DFT results

Within WC, Cs2Ba2STe2 in C2/m is found to have a calculated band gap of 1.93 eV.
Within OFR2, cubic MnRhCoAl in F-43m is found to have a formation energy of -0.52 eV per atom.
Within OFR2, rhombohedral silver fulminate (AgNCO) (remark: doubtful: it includes the strain energy of another functional's geometry) is found to have a formation energy of 0.34 eV per atom.
monoclinic ZrTa2Mo2C5 in C2/m was studied in DFT-r2SCAN, where its calculated band gap equals 0.00 eV.
orthorhombic NdIr2Cd in Pmma (on the lattice of NdCo2Cd) was studied in PBEsol+SOC, where its density of states within about 0.2 eV of the Fermi level equals 0.740 states/eV per atom.
Within MVS, Ga3AlNSb3 in R3m is found to have a density of states within about 0.2 eV of the Fermi level of 0.098 states/eV per atom.
monoclinic Ag3Pd5 in Cm was studied in DFT-HSE06 (remark: doubtful: it includes the strain energy of another functional's geometry), where its energy relative to the Imm2 order equals -1.579 meV/atom.
Within DFT-HSE06, rhombohedral Mg2Cd3S4Te in R3m is found to have a calculated band gap of 1.26 eV.